compound & space group & system & theory & remark & result \\
\hline
zinc-blende AlAs & F-43m & K on Al's site, in the growth that favours it most, with chemical potentials relative to the elements of -1.03 eV for K and -1.03 eV for Al & r2SCAN with HSE06 band edges & not converged with the cell's size; not checked against measurements & ΔEf(q = +2) with the Fermi energy at the VBM 3.62 eV; ΔEf(q = +1) with the Fermi energy at the VBM 3.45 eV; ΔEf(q = 0) with the Fermi energy at the VBM 3.71 eV; ΔEf(q = -2) with the Fermi energy at the VBM 6.25 eV \\
ZnInGaO4 & R3m & Re on Ga's site, in the growth that favours it most, with chemical potentials relative to the elements of 0 eV for Re and -1.71 eV for Ga & r2SCAN with HSE06 band edges & not checked against measurements & ΔEf(q = +2) with the Fermi energy at the VBM -2.62 eV; ΔEf(q = +1) with the Fermi energy at the VBM -0.37 eV; ΔEf(q = 0) with the Fermi energy at the VBM 2.41 eV; formation energy for EF in the middle of the band gap 0.40 eV \\
YAl3N4 & Cm & B-for-Y substitution, chemically ordered alloy, growth conditions giving the lowest formation energy, Δμ(B) = -1.72 eV, Δμ(Y) = -2.89 eV with respect to elemental B and Y & r2SCAN with HSE06 band edges & the host itself is unstable; the chemical potentials are unsure; not checked against measurements & ΔEf(q = +2) with the Fermi energy at the VBM -2.41 eV; ΔEf(q = 0) with the Fermi energy at the VBM -0.27 eV; formation energy for EF in the middle of the band gap -0.27 eV \\
anatase TiO2 & - & Ta-for-Ti substitution, at the chemical-potential limit giving the lowest formation energy, Δμ(Ta) = -1.01 eV, Δμ(Ti) = -2.02 eV (elemental references) & r2SCAN with HSE06 band edges + a hydrogenic model with r2SCAN's band mass & not checked against measurements & ΔEf(q = 0) with the Fermi energy at the VBM -0.16 eV \\
wurtzite ZnO & P63mc & P on O's site, in the growth that favours it most, with chemical potentials relative to the elements of -0.73 eV for P and -3.28 eV for O & r2SCAN with HSE06 band edges & not checked against measurements & ΔEf(q = +2) with the Fermi energy at the VBM 0.47 eV; ΔEf(q = +1) with the Fermi energy at the VBM 1.41 eV; ΔEf(q = 0) with the Fermi energy at the VBM 2.60 eV; ΔEf(q = -1) with the Fermi energy at the VBM 4.46 eV \\
ordered inverse spinel Zn2SnO4 & P4_122 & Si-for-Zn substitution, 4c Wyckoff site, 4-fold coordinated by oxygen at 1.99 Å on average, optimal growth conditions for incorporation, silicon and zinc chemical potentials of -3.68 and -0.48 eV relative to the pure elements & r2SCAN with HSE06 band edges & not checked against measurements & ΔEf(q = +2) with the Fermi energy at the VBM -4.29 eV; formation energy for EF in the middle of the band gap -1.01 eV \\
hexagonal La2O3 & - & As-for-La substitution, at the chemical-potential limit giving the lowest formation energy, Δμ(As) = -0.1 eV, Δμ(La) = -5.18 eV (elemental references) & r2SCAN with HSE06 band edges & not checked against measurements & ΔEf(q = +2) with the Fermi energy at the VBM -3.29 eV; ΔEf(q = +1) with the Fermi energy at the VBM -0.45 eV; ΔEf(q = 0) with the Fermi energy at the VBM 1.23 eV; formation energy for EF in the middle of the band gap 1.23 eV \\
cubic Y2O3 & - & interstitial Au atom, optimal growth conditions for doping, Au at 0 eV on a chemical-potential scale where the pure element is 0 & r2SCAN with HSE06 band edges & a lower state may be missing; the guest may have taken a host atom's site; not checked against measurements & ΔEf(q = -1) with the Fermi energy at the VBM 8.56 eV \\
ceria (CeO2) & - & W-for-Ce substitution, at the chemical-potential limit giving the lowest formation energy, Δμ(W) = -0.29 eV, Δμ(Ce) = -4.6 eV (elemental references) & r2SCAN with HSE06 band edges + a polaron self-interaction correction & not checked against measurements & ΔEf(q = +1) with the Fermi energy at the VBM -1.45 eV \\
4H-SiC & - & Na-for-C substitution, substitutional 2b site bonded to 4 Si, mean bond length at the site 1.88 Å, chemical-potential limit that minimises the formation energy, μ_Na − μ_Na(elemental) = -0.14 eV, μ_C − μ_C(elemental) = -0.59 eV & r2SCAN with HSE06 band edges & a lower state may be missing; not converged with the cell's size; not checked against measurements & ΔEf(q = +1) with the Fermi energy at the VBM 7.09 eV \\
rutile SnO2 & - & Mg-for-Sn substitution, at the chemical-potential limit giving the lowest formation energy, Δμ(Mg) = -4.89 eV, Δμ(Sn) = -3.41 eV (elemental references) & r2SCAN with HSE06 band edges & not checked against measurements & ΔEf(q = -1) with the Fermi energy at the VBM 4.89 eV; ΔEf(q = -2) with the Fermi energy at the VBM 6.46 eV; formation energy for EF in the middle of the band gap 3.47 eV \\
InP & - & Ge-for-In substitution, at the chemical-potential limit giving the lowest formation energy, Δμ(Ge) = -0.04 eV, Δμ(In) = -0.71 eV (elemental references) & r2SCAN+rVV10 with HSE06 band edges & not checked against measurements & ΔEf(q = +1) with the Fermi energy at the VBM -0.56 eV; formation energy for EF in the middle of the band gap 0.15 eV \\
ordered Hf0.5Zr0.5O2 & Cmmm & Y-for-Zr substitution, at the chemical-potential limit giving the lowest formation energy, Δμ(Y) = -8.3 eV, Δμ(Zr) = -9.04 eV (elemental references) & r2SCAN with HSE06 band edges & the host itself is unstable; the chemical potentials are unsure; not checked against measurements & ΔEf(q = +1) with the Fermi energy at the VBM 2.27 eV; ΔEf(q = -1) with the Fermi energy at the VBM 2.62 eV; formation energy for EF in the middle of the band gap -0.03 eV \\
MgO & - & Hf-for-Mg substitution, at the chemical-potential limit giving the lowest formation energy, Δμ(Hf) = -0.06 eV, Δμ(Mg) = -0.28 eV (elemental references) & r2SCAN with HSE06 band edges & not checked against measurements & ΔEf(q = +2) with the Fermi energy at the VBM -7.40 eV; ΔEf(q = +1) with the Fermi energy at the VBM -1.74 eV; ΔEf(q = 0) with the Fermi energy at the VBM 4.65 eV; formation energy for EF in the middle of the band gap -0.86 eV \\
alpha-Ga2O3 & R-3c & S-for-O substitution, at the chemical-potential limit giving the lowest formation energy, Δμ(S) = 0 eV, Δμ(O) = -2.1 eV (elemental references) & r2SCAN with HSE06 band edges & not checked against measurements & ΔEf(q = +2) with the Fermi energy at the VBM -0.85 eV; ΔEf(q = +1) with the Fermi energy at the VBM 1.15 eV; ΔEf(q = 0) with the Fermi energy at the VBM 2.59 eV; formation energy for EF in the middle of the band gap 2.59 eV \\
diamond cubic Si & Fd-3m & Pt on Si's site, in the growth that favours it most, with chemical potentials relative to the elements of -1.38 eV for Pt and 0 eV for Si & r2SCAN with HSE06 band edges & not checked against measurements & ΔEf(q = +2) with the Fermi energy at the VBM 1.27 eV; ΔEf(q = +1) with the Fermi energy at the VBM 1.30 eV; ΔEf(q = -1) with the Fermi energy at the VBM 2.73 eV; ΔEf(q = -2) with the Fermi energy at the VBM 4.15 eV \\
alpha-AlF3 & - & interstitial Mo atom, using elemental reference phases for the atomic chemical potentials & hybrid DFT (HSE06) & a lower state may be missing; a hybrid suits this metal reservoir poorly; not checked against measurements & ΔEf(q = 0) with the Fermi energy at the VBM 9.31 eV; ΔEf(q = -1) with the Fermi energy at the VBM 17.96 eV; ΔEf(q = -2) with the Fermi energy at the VBM 28.15 eV; ΔEf(q = -3) with the Fermi energy at the VBM 38.58 eV \\
AlSb & - & interstitial B atom, optimal growth conditions for doping, B at 0 eV on a chemical-potential scale where the pure element is 0 & r2SCAN+rVV10 with HSE06 band edges & a lower state may be missing; the guest may have taken a host atom's site; not checked against measurements & ΔEf(q = +1) with the Fermi energy at the VBM 3.39 eV \\
monoclinic HfO2 & P21/c & C on Hf's site, in the growth that favours it most, with chemical potentials relative to the elements of -1.89 eV for C and -9.21 eV for Hf & r2SCAN with HSE06 band edges & an unsure finite-size correction; not checked against measurements & ΔEf(q = -4) with the Fermi energy at the VBM 20.07 eV \\
InAs & - & N-for-As substitution, at the chemical-potential limit giving the lowest formation energy, Δμ(N) = -1.03 eV, Δμ(As) = -0.72 eV (elemental references) & r2SCAN+rVV10 with HSE06 band edges & not checked against measurements & ΔEf(q = 0) with the Fermi energy at the VBM 1.85 eV; ΔEf(q = -1) with the Fermi energy at the VBM 2.97 eV; formation energy for EF in the middle of the band gap 1.85 eV \\
hexagonal CdS & - & interstitial F atom, optimal growth conditions for doping, F at -3.02 eV on a chemical-potential scale where the pure element is 0 & r2SCAN+rVV10 with HSE06 band edges & a lower state may be missing; not checked against measurements & ΔEf(q = +1) with the Fermi energy at the VBM 1.39 eV; ΔEf(q = -1) with the Fermi energy at the VBM 2.01 eV; formation energy for EF in the middle of the band gap 0.90 eV \\
alpha-TeO2 & - & interstitial Zn atom, optimal growth conditions for doping, Zn at -1.99 eV on a chemical-potential scale where the pure element is 0 & r2SCAN with HSE06 band edges & a lower state may be missing; not checked against measurements & ΔEf(q = +2) with the Fermi energy at the VBM -2.26 eV; ΔEf(q = +1) with the Fermi energy at the VBM 1.04 eV; ΔEf(q = 0) with the Fermi energy at the VBM 2.97 eV; formation energy for EF in the middle of the band gap 1.91 eV \\
wurtzite BeO & P6_3mc & interstitial Ni atom, optimal growth conditions for doping, Ni at 0 eV on a chemical-potential scale where the pure element is 0 & r2SCAN with HSE06 band edges & a lower state may be missing; an unsure finite-size correction; not checked against measurements & ΔEf(q = +3) with the Fermi energy at the VBM -0.83 eV; ΔEf(q = +2) with the Fermi energy at the VBM -0.23 eV \\
CaF2 & Fm-3m & S-for-F substitution, at the chemical-potential limit giving the lowest formation energy, Δμ(S) = 0 eV, Δμ(F) = -3.91 eV (elemental references) & r2SCAN with HSE06 band edges & not checked against measurements & ΔEf(q = +2) with the Fermi energy at the VBM -2.69 eV; ΔEf(q = +1) with the Fermi energy at the VBM -0.08 eV; ΔEf(q = 0) with the Fermi energy at the VBM 3.58 eV; ΔEf(q = -1) with the Fermi energy at the VBM 8.41 eV; formation energy for EF in the middle of the band gap 3.58 eV \\